Calculated properties

ωB97M-V//ωB97X-D3(BJ) run on gas-phase dissociation AlMe(NMe2)⁺ → AlMe + NMe2⁺ (rearranged) (remark: not checked against measurements) finished: dissociation energy at 0 K = 1.86 eV
r2SCAN meta-GGA run on Ga-Zn-O in the amorphous phase (Ga:Zn at. ratio 1:5), Ga atom (bonded to 4 O; 3.32 Å from the defect) at an O vacancy holding one H (charge -1; as H on metal; the missing O was bonded to 2 Ga and 1 Zn; nearest metals Ga at 1.6 Å, Zn at 2.0 Å, Ga at 2.9 Å, Zn at 3.0 Å and Zn at 3.3 Å) (remark: not checked against measurements; a learned potential made the glass; metals trap two of the electrons, and in HSE06 such forms are almost never as stable as charge +1; without the cell's charged background, about 0.2 eV higher per unit of positive charge; with the core hole its sign may differ) finished: initial-state Ga 1s binding energy relative to the average for gallium in the defect-free film = 0.14 eV, Ga 1s BE shift (initial state only, same atom, defective minus pristine) = 0.11 eV
HSE06 ΔSCF on r2SCAN+rVV10 geometries run on Si(100)-(2×1), with one H on each dimer atom, Cl atom (bonded to Mo, and to Si of the surface) of intact adsorbed MoOCl4, coverage 0.85 per nm² (remark: not checked against measurements; partly dissociated, with a bond stretched by over 18%; at best metastable, as a reacted form is lower; a bond of the surface opens) finished: Cl 2p3/2 binding energy minus that of Cl bonded to Mo in gaseous MoOCl4 = -1.59 eV
r2SCAN+rVV10 run on Si2Cl6 on the bare aluminum (111) surface, intact molecule, surface coverage 0.91 nm^-2 (remark: partly dissociated, with a bond stretched by over 18%; at best metastable, as a reacted form is lower in r2SCAN+rVV10) finished: surface preparation energy (distortion to the adsorption geometry) = 0.17 eV, deformation energy of the adsorbate = 4.10 eV, interaction energy of the deformed adsorbate and surface = -5.36 eV, nonlocal correlation contribution to the adsorption energy (dispersion) = -0.55 eV